Calculated properties

Formula	Symmetry	Case	Functional	Result
BaN2	C2/c	-	HSE06	lowest optical phonon at the zone centre (negative if imaginary) 78.64 cm⁻¹
Pd3Cu2Ge	Cmmm	under uniaxial strain of -2% in the [010] direction	r2SCAN	lowest optical phonon at the zone centre (negative if imaginary) 88.29 cm⁻¹
MgTiIrGa	F-43m	-	SevenNet-l3i5 (machine-learned potential)	lowest optical phonon at the zone centre (negative if imaginary) 127.8 cm⁻¹
CoNiAl2	Pmc21	-	PBEsol	lowest optical phonon at the zone centre (negative if imaginary) 70.00 cm⁻¹
BaMgIn2	Fm-3m	-	SOGGA11	lowest optical phonon at the zone centre (negative if imaginary) 52.32 cm⁻¹
Al4N2PAs	I-42m	-	PBEsol	lowest optical phonon at the zone centre (negative if imaginary) 162.3 cm⁻¹
SiGe7	I-42m	-	r2SCAN	lowest optical phonon at the zone centre (negative if imaginary) 87.86 cm⁻¹; mean lattice thermal conductivity at 300 K 45.38 W/(m K); lattice thermal conductivity across the c axis at 300 K 46.02 W/(m K); lattice thermal conductivity along the c axis at 300 K 44.10 W/(m K); mean lattice thermal conductivity at 300 K with a single isotope of each element 51.23 W/(m K)
Ba3Hf2O7	I4/mmm	(100) biaxial strain, ε = -0.75%	PBEsol	lowest optical phonon at the zone centre (negative if imaginary) 61.57 cm⁻¹; mean electronic relative permittivity 4.579; long-wavelength refractive index (mean over directions) 2.140
NaAlSi	P6_3/mmc	-	PBEsol	lowest optical phonon at the zone centre (negative if imaginary) 77.62 cm⁻¹; mean lattice thermal conductivity at 300 K 3.602 W/(m K); lattice thermal conductivity across the c axis at 300 K 4.756 W/(m K); mean lattice thermal conductivity at 300 K with a single isotope of each element 3.623 W/(m K)
Ca2AlVO6	Fm-3m	-	N12	lowest optical phonon at the zone centre (negative if imaginary) -166.0 cm⁻¹; birefringence (extraordinary less ordinary index) 0.000
NiPbF6	R-3	-	r2SCAN	lowest optical phonon at the zone centre (negative if imaginary) 129.9 cm⁻¹
Ga2Al3P5	I-4m2	-	r2SCAN	lowest optical phonon at the zone centre (negative if imaginary) 83.87 cm⁻¹; mean lattice thermal conductivity at 300 K 41.85 W/(m K); lattice thermal conductivity across the c axis at 300 K 49.84 W/(m K); mean lattice thermal conductivity at 300 K with a single isotope of each element 42.84 W/(m K)